Simulation summary

crystal, space group, case, method, remark, result
H4Pb, #217, -, GLLB-SC, doubtful, hole conductivity effective mass (directional harmonic mean) 1.104 m0
Ag3Sr, #62, -, r²SCAN+SOC, -, density of states N(E) averaged over approximately EF ± 0.4 eV 0.378 states/eV per atom; energy difference ΔE with respect to the R-3m phase -26.66 meV per atom
As2O8PbTi, #12, +3% biaxial strain parallel to (010), DFT-r2SCAN, -, calculated energy band gap 2.86 eV
MoPd4, I4/m, +2% biaxial strain in the (001) plane, MEAM (force field), -, E_strained − E_unstrained 5.567 meV per atom; average in-plane stress (σxx + σyy)/2 (tensile > 0) 2.819 GPa
Al2CuIS3, #8, +3% [100] uniaxial strain, DFT-r2SCAN, -, volume per atom 22.8 A^3/atom
Pd3Sb, #221, -, DFT-r2SCAN, -, volume per atom 16.3 A^3/atom
Pd2PtCd2O8, C2/m, -, DFT-HSE06, -, calculated Eg^dir 2.714 eV; 50th-percentile optical transition energy 5.913 eV
AgCu3Ge4Zr2, #21, keeping the Zr2Cu3AgSi4 lattice, DFT-PBEsol, -, calculated energy band gap 0.00 eV
Cl6In2KTi, #146, -, HSE12s, -, net spin moment 0.10 μB per atom
Al3Co3TaW, #25, -, DFT-r2SCAN, doubtful, isotropic shear modulus μ (Hill approximation) 78.58 GPa; Young's modulus E in the Hill approximation 206.2 GPa; μ_orb of the most magnetic element 0.078 Bohr magnetons; Poisson's ratio νH in the Hill approximation 0.312; longitudinal acoustic velocity (polycrystalline average) 5.505 km s⁻¹; transverse wave speed cT in a polycrystalline solid 2.878 km s⁻¹
MoO3-II, -, strained +3% in shear between [100] and [010], rev-vdW-DF2, doubtful: two programs disagree under rev-vdW-DF2, CBM effective mass 0.99 m0
AmBrO, -, "ultrathin sheet, biaxially strained in plane by +0.75%", LDA+U+SOC, -, net spin moment 1.87 μB per atom
F6ScTl, #148, -, DFT-PBEsol, -, heat of formation -2.86 eV/atom
AlGaS2Te, Imm2, -, DFT (LDA), -, calculated energy band gap 1.87 eV
AsSb2SeY4, #74, "46% unlike-species pairs, Imma ordering", HISS, -, density of states N(E) averaged over approximately EF ± 0.4 eV 0.219 states/eV per atom
SiTe, #5, -, HSE06+D3, -, calculated Eg^dir 1.160 eV